First-principles data

compound & space group & system & theory & mean outward relaxation of the nearest neighbours around the defect [Å] & greatest distance moved by any host atom [Å] \\
\hline
Ni₃Mg₂Si Laves phase & - & neutral Mg on the Ni site, 24-atom simulation cell & r²SCAN & 0.065 & 0.159 \\
orthorhombic Al₅InSc₆ & Immm, no. 71 & neutral vacant Sc site (next to 7 Al, 1 In and 6 Sc), 24-atom simulation cell & r²SCAN & -0.146 & 0.479 \\
trigonal ordered Ta₁.₅Nb₀.₅CN & P3m1, no. 156 & neutral vacant Nb site, 32-atom simulation cell & r²SCAN & 0.136 & 0.369 \\
cubic Al₂RhRu & Fm3̄m, no. 225 & neutral vacant Rh site, 32-atom simulation cell & r²SCAN & -0.007 & 0.013 \\
rhombohedral ordered HgSe₀.₅Te₀.₅ & R3m, no. 160 & neutral Se on the Hg site (next to 4 Te), 32-atom simulation cell & r²SCAN & -0.007 & 1.437 \\
tetragonal ordered In₀.₂Al₀.₈Sb & I4̄m2, no. 119 & neutral Al on the Sb site (site 3 of 3), 30-atom simulation cell & r²SCAN & -0.062 & 0.088 \\
tetragonal ordered YSc₀.₅Al₀.₅N₂ & I4̄, no. 82 & neutral vacant Al site, 40-atom simulation cell & r²SCAN & 0.500 & 0.541 \\
Cd5HgSeTe5 & P3m1 & neutral Cd vacancy (site 5 of 5), 36-atom cell & r²SCAN & -0.207 & 0.225 \\
trigonal CoZr₆Se₂ & P31m, no. 157 & neutral vacant Se site, 27-atom simulation cell & GGA-PBEsol & 0.019 & 0.064 \\
LiSbS2 & R-3 & neutral S vacancy (6-fold site), 48-atom cell & r²SCAN & 0.114 & 0.542 \\
hexagonal SnZr₃Te₈ & P6₃mc, no. 186 & neutral vacant Zr site, 24-atom simulation cell & r²SCAN & -0.159 & 1.207 \\
monoclinic Cu₄PtCo₃ & P2/m, no. 10 & neutral Pt on the Co site (next to 6 Co, 4 Cu and 2 Pt), 32-atom simulation cell & r²SCAN & 0.052 & 0.075 \\